When C₇H₁₂AgNO₃S (space group C2, No. 5) is calculated with r2SCAN+rVV10, the energy above the hull (EAH) is 154 meV per atom, the E_coh is 4.41 eV/atom and the theoretical density is 2.00 g/cm^3.
We ran r2SCAN+U on Cr₃Sb(PO₄)₄ (space group Pm, No. 6) and found that its incompressibility is 65 GPa.
We ran r²SCAN on WMo₂NiB₃ (space group Cmcm, No. 63) and found that its B 2p electron count per atom (filled states) is 2.5 and its normalized first moment of the occupied B 2p projected density of states about EF is -5.27 eV.
When Ni₂RhPdSi₂ (space group P4mm, No. 99) is calculated with r²SCAN, the mean Bader effective charge QB of Ni is -0.28 e, the mean Bader effective charge QB of Rh is -0.46 e, the mean Bader effective charge QB of Pd is -0.39 e and the mean Bader effective charge QB of Si is 0.71 e.
We ran r2SCAN+U+rVV10 on RbCuMn₂Cl₈ (space group P-3, No. 147) and found that its magnitude of the Cu quadrupole coupling constant is 2.32 MHz, its highest nuclear quadrupole resonance frequency of copper is 1.16 MHz, its principal component of the electric field gradient at the manganese site is -1.21 ×10²¹ V/m², its Mn quadrupolar asymmetry parameter ηQ is 0.00, its magnitude of the Mn quadrupole coupling constant is 9.62 MHz and its highest nuclear quadrupole resonance frequency of manganese is 2.89 MHz.
We ran r2SCAN+rVV10 on Tl₃Y₃SnS₈ (space group R-3m, No. 166) and found that its conduction-band density-of-states effective mass is 0.86 m_0, its effective density of states for electrons at T = 300 K is 2e+19 per cm³, its energy separation between the two lowest conduction bands is 1.64 eV, its effective hole mass is 0.45 m_0, its DOS effective mass m*_DOS (holes) is 0.56 m_0 and its effective density of states in the valence band at 300 K is 1e+19 per cm³.
When AgMn₆(P₃O₁₀)(P₂O₇)₂ (space group P2₁/m, No. 11) is calculated with r2SCAN+U, the θCW is -5.6 K.
We ran r²SCAN on Cu₃Mg₂SbO₆ (space group R-3c, No. 167) and found that its atomic volume is 11.8 Å³/atom.
We ran r²SCAN on CaLaRu₆B₄ (space group Pmmm, No. 47) and found that its mean Bader effective charge QB of Ca is 1.33 e, its mean Bader effective charge QB of La is 1.41 e, its mean Bader effective charge QB of Ru is -0.25 e and its mean Bader effective charge QB of B is -0.31 e.
We ran r²SCAN on W2Rh9Cu (space group P4/mmm) and found that its PDOS(EF) of tungsten 5d orbitals per eV per atom of W is 0.35, its PDOS(EF) of rhodium 4d orbitals per eV per atom of Rh is 0.61 and its PDOS(EF) of copper 3d orbitals per eV per atom of Cu is 0.30.
When Cs₂PbSnI₆ (space group P4/mmm, No. 123) is calculated with r2SCAN+rVV10, the mean Bader effective charge QB of Cs is 0.88 e, the mean Bader effective charge QB of Pb is 0.98 e, the mean Bader effective charge QB of Sn is 0.98 e and the mean Bader effective charge QB of I is -0.62 e.
When Ag₅Al₄ (space group C2/m, No. 12) is calculated with r²SCAN, the CIELAB lightness L* is 87, the CIELAB a* is 0.00, the colour coordinate b* is 1 and the CIE 1976 a,b chroma is 1.